[r²SCAN-L] ordered Al0.25In0.25Ga0.5P0.75Sb0.25 [#6] (remark: doubtful: it includes the strain energy of another functional's geometry): energy of mixing from In2Ga2P3Sb and Al2Ga2P3Sb in the R3m structure = -3.432 meV/atom